the Ti-W-Cu compound Ti₂W₃Cu (space group C2) was studied in GGA-PBEsol, where its theoretical band gap Eg equals 0.0 eV.